Simulation summary

[r²SCAN] V_O + N near the interface of a-HfO2 on a-InGa3Zn2O8, 6.3 Å into the a-InGa3Zn2O8 from interface 1 (remark: one site in one model; not checked against measurements): Eb(N) at constant q = +1 (vs. free N atom, Eb > 0 means bound) = 4.30 eV, Eb(N) at constant q = 0 (vs. free N atom, Eb > 0 means bound) = 4.34 eV, energy released on binding a free N atom, with the Fermi level at the conduction-band minimum of amorphous InGa3Zn2O8 = 5.07 eV
[r²SCAN] non-crystalline In–Ga–Zn oxide with [In]:[Ga]:[Zn] = 2:1:1, In atom (bonded to 5 O; 3.98 Å from the defect) at an O vacancy holding one H (charge +1; as H on metal; the missing O was bonded to 3 In and 1 Zn; nearest metals Zn at 1.9 Å, In at 2.1 Å, In at 2.5 Å, In at 2.6 Å and Zn at 3.5 Å) (remark: not checked against measurements; a learned potential made the glass; without the cell's charged background, about 0.2 eV higher per unit of positive charge; with the core hole its sign may differ): In 1s XPS binding energy shift (initial-state approximation) referenced to the mean of all In sites in the defect-free film = -0.04 eV, initial-state ΔBE(In 1s) vs. the same atom without the defect = 0.08 eV
[LAK on r2SCAN geometries] non-crystalline In–Ga–Zn oxide with [In]:[Ga]:[Zn] = 2:2:1, In atom (bonded to 6 O; 3.34 Å from the defect) at interstitial H (charge +1; as a hydroxyl; nearest metals Zn at 2.5 Å, Zn at 2.6 Å, Ga at 2.7 Å, In at 2.7 Å and In at 2.9 Å) (remark: such values missed their lab check, which had only other elements; a learned potential made the glass): nuclear quadrupole interaction constant C_Q(¹¹⁵In) = 116 MHz
[PBEsol] Ru (ruthenium) (space group P6_3/mmc, hexagonal), Mo impurity on the (0001) surface, Mo adsorbed at a terrace hcp site, unreconstructed stepped (01-19) surface with the A step (close-packed, square microfacet), 10.5 Å mean terrace width, A/B steps alternating, 1 Mo every 8.1 Å along the step direction: height h above the ideal (unrelaxed) terrace = 1.66 Å, nearest Mo–Ru separation = 2.33 Å
[B2GP-PLYP-D3(BJ)//ωB97X-D3(BJ)] gas-phase dissociative ionization e⁻ + nPrOH → C2H5 + CH2OH⁺ + 2 e⁻, parent molecule: 1-propanol (remark: this method's mean absolute error is over its lab check's limit): Eth (thermochemical, 0 K) = 11.04 eV
[HSE06 (relaxed in HSE06)] Cl interstitial in amorphous In-Ga-Zn-O (In:Ga:Zn = 3:1:1), at a site where it rests at charge -1 as a chloride ion, with Cl bonded to In at 2.56 Å, Zn at 2.85 Å, In at 2.93 Å, Fermi level at the conduction band minimum, against ½Cl2 (remark: a learned potential made the glass; not checked against measurements; one site in one model; includes a lasting rearrangement of the glass): defect formation energy, q = -1 = -0.39 eV
[CCSD(T)//PBE0-D3(BJ)] the gas-phase reaction Sn(tBu)(NMe2)3 + H2O → Sn(NMe2)3(OH) + isobutane (remark: not checked against measurements): ΔH_rxn at 298 K = -46.5 kJ mol⁻¹
[r2SCAN+rVV10] ZnTe (zinc telluride) (space group F-43m, cubic), In substitutional on Zn (remark: this charge state isn't settled): nearest-neighbour In–Te distance, charge state +1 = 2.76 Å, In displacement from the ideal lattice site, charge state +1 = 0.05 Å, nearest-neighbour In–Te distance, charge state 0 = 2.87 Å, In displacement from the ideal lattice site, charge state 0 = 0.13 Å
[transition-state theory on rev-vdW-DF2//r2SCAN+rVV10] bare (110) face of molybdenum, MoO2Cl2 adsorbed on a full inhibitor layer of (diethylamino)trimethylsilane (bound by SiMe3(NEt2) → C4H10N* + SiC3H9*; 1.3 per nm²), 1.54 nm² surface unit cell (remark: not checked against measurements; with estimated vibrations): activation energy for molecular desorption from the Arrhenius equation at 400 °C = 0.88 eV, log10 of the molecular desorption rate constant in s⁻¹ at 250 °C = 9.6, log10 of the molecular desorption rate constant in s⁻¹ at 400 °C = 11.6, log10 of the molecular desorption rate constant in s⁻¹ at 550 °C = 12.8
[scalar-relativistic r2SCAN] isolated neutral Co–Cu atom pair, lowest-energy electronic solution found, vs. two non-interacting atoms (remark: not checked against measurements): two-body interaction energy at 0.25 Å separation = 8298.1 eV, two-body interaction energy at 0.3 Å separation = 5368.8 eV, two-body interaction energy at 0.35 Å separation = 3670.5 eV, two-body interaction energy at 0.4 Å separation = 2528.9 eV, two-body interaction energy at 0.45 Å separation = 1727.3 eV, two-body interaction energy at 0.5 Å separation = 1205.8 eV
[LDA] Ba-doped SrTiO3 perovskite (2 Ba replacing Sr per 8 f.u.), one quasi-random cell, stress-free, space group Cm, pseudocubic axes a ≤ b ≤ c, single domain at 0 K and fixed strain (remark: the same calculation in r2SCAN+rVV10 missed its lab check; a very soft mode makes the permittivity uncertain along one axis; the cell is polar, so this may be a frozen ferroelectric's response; its symmetry isn't settled; omits the quantum motion that keeps real SrTiO3 non-polar): minimum eigenvalue of the total (electronic + ionic) dielectric tensor = 259, middle eigenvalue of the static dielectric tensor = 459, largest principal component of the total (electronic + ionic) static dielectric tensor = 640
[CCSD(T)//ωB97X-D3(BJ)] gaseous IrOCl, name: chlorooxoiridium (remark: not checked against measurements; spin-contaminated; a ground state's spin is unsure): adiabatic electron affinity (AEA) = 2.59 eV
[r²SCAN] β-silicon nitride, Hf substitutional on Si adjacent to a B substitutional on Si, 0 charge state, slightly distorted from Cs to C1 symmetry: ⟨d(B–N)⟩ over 3 N neighbors of the defect B = 1.570 Å, total spin magnetic moment = 1 Bohr magnetons
[HSE06 (partly with r2SCAN force constants) + T-matrix and Boltzmann transport] rutile tin dioxide, As substitutional on Sn, 1×10²⁰ cm⁻³ of defects in the +1 charge state, neglecting phonon-carrier scattering (remark: the same calculation in r2SCAN missed its lab check on dopants that give free carriers; the defect's scattering is probably a little low): mode-averaged phonon-defect scattering rate at 1.5 THz with only the interatomic force constants (IFCs) perturbed = 0.22 ns⁻¹, mode-averaged phonon-defect scattering rate at 2 THz with only the interatomic force constants (IFCs) perturbed = 0.80 ns⁻¹, mode-averaged phonon-defect scattering rate at 3 THz with only the interatomic force constants (IFCs) perturbed = 11 ns⁻¹, mode-averaged phonon-defect scattering rate at 4 THz with only the interatomic force constants (IFCs) perturbed = 33 ns⁻¹, mode-averaged phonon-defect scattering rate at 6 THz with only the interatomic force constants (IFCs) perturbed = 49 ns⁻¹, mode-averaged phonon-defect scattering rate at 8 THz with only the interatomic force constants (IFCs) perturbed = 88 ns⁻¹
[r²SCAN] amorphous InGaO_x (In/Ga = 1/1), O atom (bonded to 2 In and 2 Ga; 3.13 Å from the defect) at an O vacancy (charge +2; the missing O was bonded to 2 In and 1 Ga; nearest metals Ga at 2.5 Å, In at 2.5 Å, In at 2.6 Å, Ga at 2.7 Å and In at 3.4 Å) (remark: not checked against measurements; a learned potential made the glass; without the cell's charged background, about 0.2 eV higher per unit of positive charge; with the core hole its sign may differ): O 1s XPS binding energy shift (initial-state approximation) referenced to the mean of all O sites in the defect-free film = -0.02 eV, initial-state ΔBE(O 1s) vs. the same atom without the defect = -0.17 eV
[HSE06 ΔSCF on r2SCAN+rVV10 geometries] a-Al2O3 with OH coverage of 7.2 nm⁻², Al atom (in C6H19AlN3; bonded to 3 N, and to O of the surface) of reacted Al(NMe2)3 (turned into C6H19AlN3 (with H from the slab, on Al and O)), 0.90 nm⁻² coverage (remark: its lab check passed, but had no case like this; one small patch, and a learned potential made the glass; the surface is metastable, as it has a lower form; other products may be lower): ΔBE(Al 2p3/2) vs. the substrate peak = 0.09 eV